| Formula | Space group | System | Method | Remark | Result |
|---|---|---|---|---|---|
| In3Ga4SbAs6 | R3m | +1% biaxial strain in the (0001) plane | DFT (r2SCAN) | - | strain-induced change in total energy 2.032 meV/atom; mean in-plane stress σ∥ (positive = tensile) 1.291 GPa |
| PbSb2O6 | P-31m | -4.5% biaxial strain in the (0001) plane, other dimensions held | MACE-MPA-0 (machine-learned potential) | - | strain-induced change in total energy 61.66 meV/atom; mean in-plane stress σ∥ (positive = tensile) -15.84 GPa |
| KMnVF6 | P312 | -3% biaxial strain in the (0001) plane | CHGNet 0.3.0 (machine-learned potential) | - | strain-induced change in total energy 4.890 meV/atom; mean in-plane stress σ∥ (positive = tensile) -1.591 GPa |
| Ca4Bi4O8IBr3 | Cm | -0.5% biaxial strain in the (010) plane | DFT (PBEsol) | - | strain-induced change in total energy 0.429 meV/atom; mean in-plane stress σ∥ (positive = tensile) -0.491 GPa |
| Ag7Cu | R-3m | -3% biaxial strain in the (0001) plane | DFT (PBEsol) | doubtful | strain-induced change in total energy 21.43 meV/atom |
| Mg5PdIn2 | I4/mmm | +0.5% biaxial strain in the (001) plane | DFT (PBEsol) | - | strain-induced change in total energy 0.266 meV/atom; mean in-plane stress σ∥ (positive = tensile) 0.497 GPa |
| La4IrO7 | C2/m | -3% uniaxial strain along [010] | SevenNet-0 (machine-learned potential) | - | strain-induced change in total energy 6.499 meV/atom; uniaxial normal stress (compression negative) -4.532 GPa |
| Fe2Pd3Pt2Ni | Amm2 | -4.5% uniaxial strain along [010], other dimensions held | MACE-MPA-0 (machine-learned potential) | - | strain-induced change in total energy 34.22 meV/atom; uniaxial normal stress (compression negative) -18.59 GPa |